Calculated properties

We ran HSE06 hybrid DFT on monoclinic Cd4MgBeSe5Te [Cm] and found that its frequency of the lowest Γ-point optical mode (negative values denote imaginary frequencies) is 35.61 cm^-1. We ran MACE-MPA-0+D3(BJ) (machine-learned potential) on trigonal Hf2PtS6 [P-3m1] and found that its frequency of the lowest Γ-point optical mode (negative values denote imaginary frequencies) is 18.47 cm^-1. We ran r2SCAN meta-GGA on orthorhombic Y2ZrScP2 [Immm] (-1.6% equibiaxial strain in (001)) and found that its frequency of the lowest Γ-point optical mode (negative values denote imaginary frequencies) is 126.8 cm^-1. We ran DFT (PBEsol) on monoclinic CuAg2C3N3S3 [Cm] and found that its frequency of the lowest Γ-point optical mode (negative values denote imaginary frequencies) is 39.71 cm^-1, its average ε∞ is 4.196 and its polarization-averaged long-wavelength refractive index is 2.048. We ran r2SCAN meta-GGA on tetragonal ordered PbSe0.5Te0.5 [P4/nmm] (+2.4% equibiaxial strain in (001)) and found that its frequency of the lowest Γ-point optical mode (negative values denote imaginary frequencies) is -62.85 cm^-1. When ZnO (zinc oxide) (-1% equibiaxial strain in (10-10)) is calculated with DFT (PBEsol), the frequency of the lowest Γ-point optical mode (negative values denote imaginary frequencies) is 86.51 cm^-1. We ran DFT (PBEsol) on monoclinic BaSr5SSe3Te2 [Cm] (ε_[100] = -0.8%, uniaxial) and found that its frequency of the lowest Γ-point optical mode (negative values denote imaginary frequencies) is 48.22 cm^-1. When B27 titanium monosilicide is calculated with PET-MAD-S 1.6 (machine-learned potential), the frequency of the lowest Γ-point optical mode (negative values denote imaginary frequencies) is 163.5 cm^-1. We ran PET-MAD-S 1.6 (machine-learned potential) on tetragonal ScMg6Y [P4/mmm] and found that its frequency of the lowest Γ-point optical mode (negative values denote imaginary frequencies) is 93.11 cm^-1. We ran r2SCAN meta-GGA on tetragonal K2BeGeTe4 [I-4] and found that its frequency of the lowest Γ-point optical mode (negative values denote imaginary frequencies) is 34.31 cm^-1, its average ε∞ is 6.705 and its polarization-averaged long-wavelength refractive index is 2.589. When tetragonal As2O2Se [I4/mmm] is calculated with DFT (PBEsol), the frequency of the lowest Γ-point optical mode (negative values denote imaginary frequencies) is -185.1 cm^-1. When monoclinic Sr2MoO5 [C2] (6 GPa) is calculated with r2SCAN meta-GGA, the frequency of the lowest Γ-point optical mode (negative values denote imaginary frequencies) is 128.2 cm^-1.